DFT results

At the DFT-r2SCAN level, hexagonal hafnium nickel telluride (Hf6NiTe2) (P-62m) shows a net magnetization of 0.00 Bohr magnetons per atom. At the DFT-r2SCAN level, a (3-10)-oriented surface of triclinic hafnium tin oxide (Hf3SnO8) (P-1) shows an E_surf of 1.43 J m-2. According to DFT-r2SCAN, Ni6O7 (R-3) has an E_form of -1.09 eV/atom. At the DFT-r2SCAN level, orthorhombic magnesium titanium nitride (MgTi3N4) (Cmmm) shows an imaginary part of the interband dielectric function averaged over 800–2500 nm of 5.5, a mean absorption cross section per unit volume of a small sphere in water at wavelengths from 700 to 1350 nm of 20.4 μm² per μm³ and a mean absorption cross section per unit volume of a small sphere in water at wavelengths from 400 to 700 nm of 16.3 μm² per μm³.